First-principles data

compound & space group & case & functional & remark & result \\
\hline
MoSi2-type Zr$_2$Pd & - & - & r2SCAN + Boltzmann transport with electron-phonon scattering & this method missed its lab check & phonon-limited electrical resistivity along a at 295 K 19.1 micro-ohm cm; c-axis phonon-limited resistivity at 295 K 22.5 micro-ohm cm; phonon-limited electrical resistivity at 295 K from the direction-averaged conductivity 20.1 micro-ohm cm; electron mean free path λ at 295 K, from the ρλ product and the phonon-limited resistivity 6.32 nm \\
VIr3 & Pm-3m & - & RPBE + Boltzmann transport & the same calculation in r2SCAN missed its lab check & phonon-limited electrical resistivity at 295 K 12.6 micro-ohm cm; phonon-limited electrical resistivity at 373 K 16.3 micro-ohm cm; phonon-limited electrical resistivity at 673 K 30.8 micro-ohm cm \\
LaIn3 & Pm-3m & - & RPBE + Boltzmann transport with electron-phonon scattering & the same calculation in r2SCAN missed its lab check & phonon-limited electrical resistivity at 295 K 19.7 micro-ohm cm; electron mean free path λ at 295 K, from the ρλ product and the phonon-limited resistivity 6.57 nm \\
tetragonal lanthanum dicarbide & - & - & RPBE + Boltzmann transport with electron-phonon scattering & the same calculation in r2SCAN missed its lab check & phonon-limited electrical resistivity along a at 295 K 24.1 micro-ohm cm; c-axis phonon-limited resistivity at 295 K 13.5 micro-ohm cm; phonon-limited electrical resistivity at 295 K from the direction-averaged conductivity 19.1 micro-ohm cm; electron mean free path λ at 295 K, from the ρλ product and the phonon-limited resistivity 6.65 nm \\
BaPb & Cmcm & unit cell chosen so that c < a < b & PBEsol + Boltzmann transport with electron-phonon scattering & the same calculation in r2SCAN missed its lab check & phonon-limited electrical resistivity along a at 295 K 47.9 micro-ohm cm; ρ$_b$(295 K), phonon-limited 180 micro-ohm cm; c-axis phonon-limited resistivity at 295 K 31.7 micro-ohm cm; phonon-limited electrical resistivity at 295 K from the direction-averaged conductivity 51.7 micro-ohm cm; electron mean free path λ at 295 K, from the ρλ product and the phonon-limited resistivity 8.59 nm \\
gamma-TiCu & P4/nmm & - & r2SCAN + Boltzmann transport with electron-phonon scattering & this method missed its lab check & phonon-limited electrical resistivity along a at 295 K 16.3 micro-ohm cm; c-axis phonon-limited resistivity at 295 K 25.7 micro-ohm cm; phonon-limited electrical resistivity at 295 K from the direction-averaged conductivity 18.6 micro-ohm cm; electron mean free path λ at 295 K, from the ρλ product and the phonon-limited resistivity 6.07 nm \\
AlB2-type hafnium diboride & - & - & r2SCAN + Boltzmann transport with electron-phonon scattering & this method missed its lab check & phonon-limited electrical resistivity along a at 295 K 4.52 micro-ohm cm; c-axis phonon-limited resistivity at 295 K 5.52 micro-ohm cm; phonon-limited electrical resistivity at 295 K from the direction-averaged conductivity 4.81 micro-ohm cm; electron mean free path λ at 295 K, from the ρλ product and the phonon-limited resistivity 45.2 nm \\
L12 LiAu$_3$ & - & - & PBEsol + Boltzmann transport with electron-phonon scattering & the same calculation in r2SCAN missed its lab check & phonon-limited electrical resistivity at 295 K 7.62 micro-ohm cm; electron mean free path λ at 295 K, from the ρλ product and the phonon-limited resistivity 17.3 nm \\
face-centered cubic rhodium & - & - & r2SCAN + Boltzmann transport with electron-phonon scattering & - & phonon-limited electrical resistivity at 295 K 4.50 micro-ohm cm; electron mean free path λ at 295 K, from the ρλ product and the phonon-limited resistivity 7.17 nm \\
aluminum diboride & P6/mmm & - & RPBE + Boltzmann transport with electron-phonon scattering & the same calculation in r2SCAN missed its lab check & phonon-limited electrical resistivity along a at 295 K 4.03 micro-ohm cm; c-axis phonon-limited resistivity at 295 K 3.57 micro-ohm cm; phonon-limited electrical resistivity at 295 K from the direction-averaged conductivity 3.87 micro-ohm cm; electron mean free path λ at 295 K, from the ρλ product and the phonon-limited resistivity 24.2 nm \\
L12 Zr$_3$Al & - & - & PBEsol + Boltzmann transport with electron-phonon scattering & the same calculation in r2SCAN missed its lab check & phonon-limited electrical resistivity at 295 K 31.1 micro-ohm cm; electron mean free path λ at 295 K, from the ρλ product and the phonon-limited resistivity 4.61 nm \\
Zr$_3$O & P6$_3$22 & - & r2SCAN + Boltzmann transport with electron-phonon scattering & this method missed its lab check & phonon-limited electrical resistivity along a at 295 K 182 micro-ohm cm; c-axis phonon-limited resistivity at 295 K 67.4 micro-ohm cm; phonon-limited electrical resistivity at 295 K from the direction-averaged conductivity 116 micro-ohm cm; electron mean free path λ at 295 K, from the ρλ product and the phonon-limited resistivity 1.92 nm \\
L12 ScRh$_3$ & - & - & r2SCAN + Boltzmann transport with electron-phonon scattering & this method missed its lab check & phonon-limited electrical resistivity at 295 K 14.1 micro-ohm cm; electron mean free path λ at 295 K, from the ρλ product and the phonon-limited resistivity 5.29 nm \\
Li$_2$AgIn & F$\bar{4}$3m & - & RPBE + Boltzmann transport with electron-phonon scattering & the same calculation in r2SCAN missed its lab check & phonon-limited electrical resistivity at 295 K 9.73 micro-ohm cm; electron mean free path λ at 295 K, from the ρλ product and the phonon-limited resistivity 10.6 nm \\
NaCl-type lutetium bismuthide & - & - & r2SCAN + Boltzmann transport with electron-phonon scattering & this method missed its lab check; without dispersion, so weakly bound layers or chains may lie too far apart & phonon-limited electrical resistivity at 295 K 26.1 micro-ohm cm; electron mean free path λ at 295 K, from the ρλ product and the phonon-limited resistivity 28.0 nm \\
AuCd-type MoIr & - & c > a > b & PBEsol + Boltzmann transport with electron-phonon scattering & the same calculation in r2SCAN missed its lab check & phonon-limited electrical resistivity along a at 295 K 9.51 micro-ohm cm; ρ$_b$(295 K), phonon-limited 9.83 micro-ohm cm; c-axis phonon-limited resistivity at 295 K 10.3 micro-ohm cm; phonon-limited electrical resistivity at 295 K from the direction-averaged conductivity 9.86 micro-ohm cm; electron mean free path λ at 295 K, from the ρλ product and the phonon-limited resistivity 6.92 nm \\
CrB-type calcium monosilicide & - & - & PBEsol + Boltzmann transport & the same calculation in r2SCAN missed its lab check & phonon-limited electrical resistivity along a at 295 K 36.1 micro-ohm cm; ρ$_b$(295 K), phonon-limited 54.1 micro-ohm cm; c-axis phonon-limited resistivity at 295 K 20.2 micro-ohm cm; direction-averaged phonon-limited resistivity at 295 K 31.3 micro-ohm cm \\
L12 ZrRh$_3$ & Pm$\bar{3}$m & - & r2SCAN + Boltzmann transport with electron-phonon scattering & this method missed its lab check & phonon-limited electrical resistivity at 295 K 11.7 micro-ohm cm; electron mean free path λ at 295 K, from the ρλ product and the phonon-limited resistivity 6.26 nm \\
FeSi-type rhodium silicide & - & - & RPBE + Boltzmann transport & the same calculation in r2SCAN missed its lab check & phonon-limited electrical resistivity at 295 K 70.5 micro-ohm cm; phonon-limited electrical resistivity at 373 K 84.4 micro-ohm cm; phonon-limited electrical resistivity at 673 K 120 micro-ohm cm \\
B19 WIr & Pmma & - & r2SCAN with spin–orbit coupling + Boltzmann transport & the same calculation in r2SCAN missed its lab check & phonon-limited electrical resistivity along a at 295 K 15.6 micro-ohm cm; ρ$_b$(295 K), phonon-limited 12.9 micro-ohm cm; c-axis phonon-limited resistivity at 295 K 13.8 micro-ohm cm; direction-averaged phonon-limited resistivity at 295 K 14.0 micro-ohm cm \\
NbAu$_2$ & P6/mmm & - & RPBE + Boltzmann transport & the same calculation in r2SCAN missed its lab check; the lattice has imaginary phonons at 295 K in one or more functionals & phonon-limited electrical resistivity along a at 295 K 31.9 micro-ohm cm; c-axis phonon-limited resistivity at 295 K 16.1 micro-ohm cm; direction-averaged phonon-limited resistivity at 295 K 24.0 micro-ohm cm \\
rock-salt yttrium arsenide & Fm$\bar{3}$m & - & r2SCAN + Boltzmann transport with electron-phonon scattering & this method missed its lab check & phonon-limited electrical resistivity at 295 K 38.4 micro-ohm cm; electron mean free path λ at 295 K, from the ρλ product and the phonon-limited resistivity 26.7 nm \\
PtIn2 & Fm-3m & - & RPBE + Boltzmann transport with electron-phonon scattering & the same calculation in r2SCAN missed its lab check & phonon-limited electrical resistivity at 295 K 6.98 micro-ohm cm; electron mean free path λ at 295 K, from the ρλ product and the phonon-limited resistivity 14.2 nm \\
rutile iridium oxide & - & - & PBEsol + Boltzmann transport & the same calculation in r2SCAN missed its lab check & phonon-limited electrical resistivity along a at 295 K 6.75 micro-ohm cm; c-axis phonon-limited resistivity at 295 K 10.8 micro-ohm cm; direction-averaged phonon-limited resistivity at 295 K 7.71 micro-ohm cm \\
Al$_5$W & P6$_3$22 & - & RPBE + Boltzmann transport & the same calculation in r2SCAN missed its lab check & phonon-limited electrical resistivity along a at 295 K 10.8 micro-ohm cm; c-axis phonon-limited resistivity at 295 K 16.7 micro-ohm cm; direction-averaged phonon-limited resistivity at 295 K 12.2 micro-ohm cm \\
fully lithiated graphite (LiC$_6$) & - & - & r2SCAN + Boltzmann transport & this method missed its lab check & phonon-limited electrical resistivity along a at 295 K 2.25 micro-ohm cm; c-axis phonon-limited resistivity at 295 K 17.6 micro-ohm cm; direction-averaged phonon-limited resistivity at 295 K 3.17 micro-ohm cm \\
C11b TaNi$_2$ & - & - & RPBE + Boltzmann transport with electron-phonon scattering & the same calculation in r2SCAN missed its lab check; the lattice has imaginary phonons at 295 K in one or more functionals & phonon-limited electrical resistivity along a at 295 K 17.4 micro-ohm cm; c-axis phonon-limited resistivity at 295 K 20.1 micro-ohm cm; phonon-limited electrical resistivity at 295 K from the direction-averaged conductivity 18.2 micro-ohm cm; electron mean free path λ at 295 K, from the ρλ product and the phonon-limited resistivity 7.51 nm \\
half-Heusler MgNiBi & F$\bar{4}$3m & - & r2SCAN + Boltzmann transport & this method missed its lab check & phonon-limited electrical resistivity at 295 K 9.95 micro-ohm cm; phonon-limited electrical resistivity at 373 K 12.8 micro-ohm cm; phonon-limited electrical resistivity at 673 K 23.4 micro-ohm cm \\
L21 ScAu$_2$In & - & - & RPBE + Boltzmann transport with electron-phonon scattering & the same calculation in r2SCAN missed its lab check; the phonons aren't converged & phonon-limited electrical resistivity at 295 K 21.1 micro-ohm cm; electron mean free path λ at 295 K, from the ρλ product and the phonon-limited resistivity 5.39 nm \\
Heusler Ni$_2$HfGa & - & - & RPBE + Boltzmann transport with electron-phonon scattering & the same calculation in r2SCAN missed its lab check & phonon-limited electrical resistivity at 295 K 60.4 micro-ohm cm; electron mean free path λ at 295 K, from the ρλ product and the phonon-limited resistivity 1.70 nm \\
AlB2-type zirconium diboride & P6/mmm & - & PBEsol + Boltzmann transport with electron-phonon scattering & the same calculation in r2SCAN missed its lab check & phonon-limited electrical resistivity along a at 295 K 4.33 micro-ohm cm; c-axis phonon-limited resistivity at 295 K 5.45 micro-ohm cm; phonon-limited electrical resistivity at 295 K from the direction-averaged conductivity 4.64 micro-ohm cm; electron mean free path λ at 295 K, from the ρλ product and the phonon-limited resistivity 49.3 nm \\
β-MgPd$_3$ & Pm$\bar{3}$m & - & PBEsol + Boltzmann transport with electron-phonon scattering & the same calculation in r2SCAN missed its lab check & phonon-limited electrical resistivity at 295 K 9.01 micro-ohm cm; electron mean free path λ at 295 K, from the ρλ product and the phonon-limited resistivity 8.36 nm \\